First-principles data

At the PBEsol level, a (0001) film of Sb (about 7 Å thick, with Bi for the outermost Sb) shows a workfunction of 3.93 eV.
According to PBEsol, a (001)-oriented surface of monoclinic HfO$_2$ (13.2 Å thick) (remark: doubtful: it includes the strain energy of another functional's geometry) has a surface energy of 1.77 J/m2.